Q: What does DFT (PBEsol) give for a neutral phosphorus monovacancy (site 3 of 6) in Ga3In4P6As in Cm (42-atom host supercell)?
A: The average outward breathing displacement of the defect's nearest neighbours is -0.065 Å and the maximum atomic displacement in the host lattice is 0.598 Å.

Task: estimate the DFT (PBEsol) result for a (100)-oriented HgSnS2 surface in P-1 (3.7-Å-thick slab).
Answer: DOS near EF (about ±0.2 eV) 0.258 states/eV per atom